DFT results

Crystal  Space group  System  Functional  Isotropic part of the ¹⁷O hyperfine tensor [MHz]  Anisotropic part b of the ¹⁷O hyperfine interaction (A∥ = a_iso + 2b) [MHz]  Oxygen-17 quadrupole coupling constant (QCC) [MHz]  Integrated spin magnetization in the atom's Voronoi volume [electrons]
monoclinic HfO2  P21/c  S on O's site next to Ta on Hf's site, charge -1, spin 1, on the O site with 3 Hf at a mean 2.08 Å, about C1 symmetry, nucleus: O with 3 Hf at 2.12 to 2.24 Å and 1 Ta at 2.16 Å, 2.16 Å from the atom with the most spin  PBEsol on HSE06 geometries  0.69  -2.69  -0.93  0.082